Simulation summary

According to r2SCAN, intermetallic NbMn₃Ru₅ [R3] has a maximum local magnetic moment of 3.64 μ_B, a magnetization of 0.32 T, a modulus of the electron spin polarization P(E_F) of 10 % and an energy by which FM order is favored over the best competing order of -144.6 meV per magnetic atom. At the r2SCAN level, intermetallic NbV₅Au₂ [P4̄m2] shows a maximum local magnetic moment of 1.45 μ_B, a magnetization of 0.00 T, a modulus of the electron spin polarization P(E_F) of 0.00 % and an energy by which FM order is favored over the best competing order of -80 meV per magnetic atom. At the r2SCAN+U level, Lu₂Cu₂O₅ (lutetium copper oxide) [Pna2₁] shows a maximum local magnetic moment of 0.67 μ_B, a magnetization of 0.00 T and an energy by which FM order is favored over the best competing order of -1 meV per magnetic atom. According to r2SCAN, Y₄B (yttrium boride) [P2/m] (remark: the magnetic order is undecided) has a maximum local magnetic moment of 0.40 μ_B, a magnetization of 0.00 T, a modulus of the electron spin polarization P(E_F) of 0.00 % and an energy by which FM order is favored over the best competing order of -1 meV per magnetic atom. In the lab, CuO (monoclinic, C2/c) shows an ordered moment of 0.6 μB (for Cu). At the r2SCAN+U level, CuO (copper oxide) [C2/c] shows a maximum local magnetic moment of 0.64 μ_B, a magnetization of 0.00 T and an energy by which FM order is favored over the best competing order of -51.3 meV per magnetic atom. According to r2SCAN, Fe4Ru7CuSn4 [P-43m] has a maximum local magnetic moment of 3.34 μ_B, a magnetization of 0.86 T, a modulus of the electron spin polarization P(E_F) of 20 % and an energy by which FM order is favored over the best competing order of 174 meV per magnetic atom. According to r2SCAN+U, Ba2TiF6 [Pbca] has a maximum local magnetic moment of 1.33 μ_B, a magnetization of 0.00 T and an energy by which FM order is favored over the best competing order of -3.9 meV per magnetic atom. According to r2SCAN, Ag₂RhF₆ (silver rhodium fluoride) [P4₂/mnm] has a maximum local magnetic moment of 0.37 μ_B, a magnetization of 0.09 T and an energy by which FM order is favored over the best competing order of 16 meV per magnetic atom. At the HSE06 level, double perovskite LiNd₂OsO₆ (remark: 4f moments left out) shows a maximum local magnetic moment of 1.41 μ_B, a magnetization of 0.00 T and an energy by which FM order is favored over the best competing order of -11 meV per magnetic atom. At the r2SCAN+rVV10 level, Mn2 S5 Si1 Zn1 [C222₁] shows a maximum local magnetic moment of 4.16 μ_B, a magnetization of 0.00 T and an energy by which FM order is favored over the best competing order of -91 meV per magnetic atom. According to r2SCAN, Ta2RuAu [P4/nmm] (remark: the magnetic order is undecided) has a maximum local magnetic moment of 0.22 μ_B, a magnetization of 0.03 T, a modulus of the electron spin polarization P(E_F) of 32 % and an energy by which FM order is favored over the best competing order of 0.0 meV per magnetic atom. At the r2SCAN+rVV10 level, MgNi₄S₅ (magnesium nickel sulfide) [P6₃/mmc] shows a maximum local magnetic moment of 1.32 μ_B.